YAl2BN4 (P3m1)
functional: PBE
density: 3.882 g/cm³
mean distance to the nearest neighbour: 1.822 Å
lattice constant a: 3.156 Å
lattice constant c: 10.40 Å
mean distance from the Y site to its 4 nearest neighbours: 2.157 Å

HfZrS3O (Immm), 57% unlike-species pairs, Imm2 ordering
functional: PBE
density: 5.152 g/cm³
mean distance to the nearest neighbour: 2.341 Å
lattice constant a: 7.321 Å
lattice constant b: 7.768 Å
lattice constant c: 8.657 Å

ordered Hf0.5Zr0.5Se2 (P2_1/m)
functional: PBEsol
density: 7.243 g/cm³
mean distance to the nearest neighbour: 2.678 Å
lattice constant a: 7.256 Å
lattice constant b: 3.873 Å
lattice constant c: 9.892 Å
β of the conventional cell: 105.0 °

Li2MgNb2O7 (I4/mmm)
functional: PBE
density: 3.954 g/cm³
mean distance to the nearest neighbour: 2.027 Å
lattice constant a: 3.928 Å
lattice constant c: 18.29 Å
mean distance from the Mg site to its 12 nearest neighbours: 2.689 Å

ordered Ge0.5Si0.5C (P6_3mc)
functional: PBE
density: 4.534 g/cm³
mean distance to the nearest neighbour: 1.919 Å
lattice constant a: 3.182 Å
lattice constant c: 10.42 Å
mean distance from the Ge site to its 4 nearest neighbours: 1.980 Å

ordered Li3P0.5As0.5 (P4/mmm)
functional: PBEsol
density: 2.137 g/cm³
mean distance to the nearest neighbour: 2.680 Å
lattice constant a: 3.858 Å
lattice constant c: 7.702 Å
mean distance from the Li site to its 12 nearest neighbours: 2.727 Å

RuSe2 (P6_3/mmc)
functional: PBE+D3(BJ)
density: 7.311 g/cm³
mean distance to the nearest neighbour: 2.490 Å
lattice constant a: 3.408 Å
lattice constant c: 11.70 Å
shortest distance from Ru to another atom: 2.490 Å
experimental value: RuSe2 (pyrite, Pa-3): density 8.25 g/cm³

CdSnSSe (Pmm2)
functional: PBE
density: 5.639 g/cm³
mean distance to the nearest neighbour: 2.743 Å
lattice constant a: 4.194 Å
lattice constant b: 5.643 Å
lattice constant c: 4.257 Å
mean distance from the Cd site to its 6 nearest neighbours: 2.970 Å

CsSrBr3 (Pnma)
functional: r2SCAN
density: 3.891 g/cm³
mean distance to the nearest neighbour: 3.155 Å
lattice constant a: 9.877 Å
lattice constant b: 4.669 Å
lattice constant c: 17.04 Å
mean distance from the Sr site to its 6 nearest neighbours: 3.068 Å

HfSnO4 (I4_1/a)
functional: PBEsol
density: 8.940 g/cm³
mean distance to the nearest neighbour: 2.011 Å
lattice constant a: 5.059 Å
lattice constant c: 10.48 Å
mean distance from the Sn site to its 4 nearest neighbours: 1.991 Å

LuAuSn (F-43m), +1.6% [001] uniaxial strain
functional: PBE
density: 11.04 g/cm³
mean distance to the nearest neighbour: 2.884 Å
shortest distance from Sn to its first shell of neighbours: 2.884 Å
longest distance from Sn to its first shell of neighbours: 2.884 Å
mean transverse strain: -0.508 %

L12 Fe3Ga, (001) in-plane biaxial strain of -0.75%
functional: PBEsol
density: 8.347 g/cm³
mean distance to the nearest neighbour: 2.539 Å
shortest distance from Ga to its first shell of neighbours: 2.539 Å
longest distance from Ga to its first shell of neighbours: 2.564 Å
strain normal to the (001) plane: 1.173 %

AuAsF4 (Cmmm)
functional: PBEsol
density: 5.886 g/cm³
mean distance to the nearest neighbour: 2.102 Å
lattice constant a: 7.750 Å
lattice constant b: 8.058 Å
lattice constant c: 3.143 Å
mean distance from the Au site to its 6 nearest neighbours: 2.518 Å

KSrHfBiO6 (F-43m)
functional: PBE
density: 6.943 g/cm³
mean distance to the nearest neighbour: 2.253 Å
lattice constant a: 8.358 Å
mean distance from the Hf site to its 6 nearest neighbours: 2.073 Å

ordered Sr0.5Ba0.5TiO3 (Fm-3m)
functional: PBEsol
density: 5.665 g/cm³
mean distance to the nearest neighbour: 2.132 Å
lattice constant a: 7.876 Å
mean distance from the Ba site to its 12 nearest neighbours: 2.785 Å

ordered InGa0.5Al0.5Se3 (R3)
functional: PBEsol
density: 5.747 g/cm³
mean distance to the nearest neighbour: 2.586 Å
lattice constant a: 6.688 Å
lattice constant c: 17.91 Å
mean distance from the Se site to its first shell of neighbours: 2.621 Å

Nb2TiCrN4 (P2/m)
functional: PBE
density: 7.074 g/cm³
mean distance to the nearest neighbour: 2.122 Å
lattice constant a: 5.239 Å
lattice constant b: 3.039 Å
lattice constant c: 5.336 Å
β of the conventional cell: 109.2 °

TaNbCr4 (F-43m), -1% biaxial strain in the (001) plane
functional: PBEsol
density: 9.998 g/cm³
mean distance to the nearest neighbour: 2.541 Å
shortest distance from Nb to its first shell of neighbours: 2.821 Å
longest distance from Nb to its first shell of neighbours: 2.962 Å
strain normal to the (001) plane: 1.212 %

V6AlP (Pm-3)
functional: PBE
density: 5.721 g/cm³
mean distance to the nearest neighbour: 2.376 Å
lattice constant a: 4.726 Å
mean distance from the P site to its 12 nearest neighbours: 2.625 Å

3C-AlN
functional: PBEsol
density: 3.248 g/cm³
mean distance to the nearest neighbour: 1.895 Å
lattice constant a: 4.376 Å
mean distance from the Al site to its 4 nearest neighbours: 1.895 Å
experimental value: a = 4.38 Å (zincblende, metastable polytype); AlN (hexagonal, P63mc): density 3.26 g/cm³ (theoretical)

CuCo2Ni (P3m1)
functional: PBEsol
density: 9.402 g/cm³
mean distance to the nearest neighbour: 2.422 Å
lattice constant a: 2.464 Å
lattice constant c: 8.063 Å
mean distance from the Cu site to its 12 nearest neighbours: 2.492 Å

PtTaRu2 (Fm-3m)
functional: PBE
density: 15.56 g/cm³
mean distance to the nearest neighbour: 2.716 Å
lattice constant a: 6.273 Å
mean distance from the Pt site to its 8 nearest neighbours: 2.716 Å

Na3Ta2NbO9 (P-3m1)
functional: PBE
density: 5.871 g/cm³
mean distance to the nearest neighbour: 2.152 Å
lattice constant a: 5.626 Å
lattice constant c: 6.890 Å
mean distance from the Na site to its 12 nearest neighbours: 2.813 Å

ordered In0.5Ga0.5Bi (P4/mmm)
functional: r2SCAN
density: 9.104 g/cm³
mean distance to the nearest neighbour: 3.263 Å
lattice constant a: 3.937 Å
lattice constant c: 7.089 Å
mean distance from the Bi site to its 9 nearest neighbours: 3.297 Å

ordered Mg0.375Zn0.625O (Pm)
functional: PBE
density: 4.466 g/cm³
mean distance to the nearest neighbour: 1.991 Å
lattice constant a: 7.729 Å
lattice constant b: 3.295 Å
lattice constant c: 7.729 Å
β of the conventional cell: 94.45 °

Li4Au2InSn (R3m)
functional: PBEsol
density: 8.200 g/cm³
mean distance to the nearest neighbour: 2.777 Å
lattice constant a: 4.543 Å
lattice constant c: 22.27 Å
mean distance from the In site to its 14 nearest neighbours: 2.970 Å

HfS2 (P42/nmc)
functional: PBE
density: 6.506 g/cm³
mean distance to the nearest neighbour: 2.539 Å
lattice constant a: 4.389 Å
lattice constant c: 6.427 Å
mean distance from the S site to its 2 nearest neighbours: 2.539 Å
experimental value: HfS2 (P-3m1): density 6.03 g/cm³

spinel LiTi2O4, (001) in-plane biaxial strain of +0.75%
functional: PBEsol
density: 3.764 g/cm³
mean distance to the nearest neighbour: 1.992 Å
shortest distance from Li to its first shell of neighbours: 1.995 Å
longest distance from Li to its first shell of neighbours: 1.995 Å
strain normal to the (001) plane: -0.759 %

GaBPAs (R3m)
functional: r2SCAN
density: 4.570 g/cm³
mean distance to the nearest neighbour: 2.096 Å
lattice constant a: 3.618 Å
lattice constant c: 17.92 Å
mean distance from the B site to its 4 nearest neighbours: 2.135 Å

Ti2MoVSi4 (Pmm2)
functional: PBE
density: 5.076 g/cm³
mean distance to the nearest neighbour: 2.579 Å
lattice constant a: 2.934 Å
lattice constant b: 8.026 Å
lattice constant c: 4.931 Å
mean distance from the Mo site to its 12 nearest neighbours: 2.730 Å

Hf2Zr2NbN5 (Cm)
functional: PBEsol
density: 10.28 g/cm³
mean distance to the nearest neighbour: 2.218 Å
lattice constant a: 10.05 Å
lattice constant b: 4.488 Å
lattice constant c: 7.103 Å
β of the conventional cell: 134.9 °

Sc5C3N (P6_3mc)
functional: PBEsol
density: 3.324 g/cm³
mean distance to the nearest neighbour: 2.131 Å
lattice constant a: 3.718 Å
lattice constant c: 22.94 Å
mean distance from the Sc site to its first shell of neighbours: 2.160 Å